| crystal | symmetry | system | method | remark | surface energy σ [J/m²] |
|---|---|---|---|---|---|
| PrK2SbS4 (10-1) | P-1, #2 | - | r2SCAN+rVV10 | - | 0.36 |
| perovskite TiGdO3 (010) | - | - | r²SCAN | - | 1.55 |
| CuAl2-type NiTa2 (301) | - | no spin | r²SCAN | - | 3.06 |
| (NO)F·4HF (10-1) | Cc, #9 | - | r2SCAN+rVV10 | - | 0.25 |
| Tl3Hg (211) | Pm-3m, #221 | - | r²SCAN | perhaps lowered by a distortion | 0.30 |
| BaCs4P (103) | P4/nmm, #129 | - | r²SCAN | perhaps lowered by a distortion | 0.11 |
| rutile CrO2 (110) | - | - | r²SCAN | - | 1.10 |
| Sn2Cs2O3 (0001) | R-3m, #166 | - | r²SCAN | may be polar | 0.39 |
| Au5Tl3S4 (02-21) | R-3m, #166 | - | r²SCAN | - | 0.24 |
| Ta4C3P (10-12) | P63/mmc, #194 | - | r2SCAN+rVV10 | - | 2.65 |
| LaBi2Te4I | P3m1 | (10-12) surface | r2SCAN+rVV10 | may be polar | 0.45 |
| Ti2PbGeO6 (0001) | R3, #146 | - | r²SCAN | - | 0.28 |
| AlGa2Li4 (10-11) | R-3m, #166 | - | r²SCAN | - | 0.52 |
| W3Ta2Si10 (010) | C2/m, #12 | - | r²SCAN | - | 2.25 |
| Al3Fe2Si (311) | Fd-3m, #227 | - | r²SCAN | - | 1.71 |
| Cu2Co2Ti3Sb4 (0001) | R3m, #160 | - | r²SCAN | - | 0.59 |
| ZrBa2Te2Se2 (201) | Pbam, #55 | - | r2SCAN+rVV10 | - | 0.45 |
| GaInTlI3 (10-2) | P21/m, #11 | - | r2SCAN+rVV10 | - | 0.26 |
| BiMgLi3Se (01-12) | R3m, #160 | - | r2SCAN+rVV10 | may be polar | 0.45 |
| Sn4AlInNa2 (11-3) | Cc, #9 | - | r2SCAN+rVV10 | may be polar | 0.67 |
| NiCoZr2GeSb (100) | P21/m, #11 | - | r²SCAN | - | 1.68 |
| Zr5Sc4 (11-20) | R-3m, #166 | - | r²SCAN | - | 1.52 |
| Sc3Ru4Sn | Im-3m | (211) surface | r²SCAN | - | 2.27 |
| AlSc3O (211) | Pm-3m, #221 | - | r2SCAN+rVV10 | - | 1.73 |